{"formula": "Sr2Mg2Au", "sg": "Immm", "xc": "DFT-PBEsol", "heat of formation [eV atom⁻¹]": -0.27}
{"formula": "hexagonal W3CTe3", "sg": "P6_3/m, no. 176", "case": "element: Te", "xc": "a learned potential, harmonic, on a structure that the potential relaxed and DFT didn't", "lowest Γ-point optical phonon frequency from a machine-learned potential (negative if imaginary) [cm-1]": 56, "MLIP highest zone-center phonon frequency without the non-analytical correction [cm-1]": 532, "lowest phonon frequency at cell-doubling wavevectors from a machine-learning potential (negative if imaginary) [cm-1]": 31, "imaginary soft-mode frequency from an ML potential (most negative value, 0 if none) [cm-1]": -18, "highest phonon frequency from a machine-learned interatomic potential [cm-1]": 533}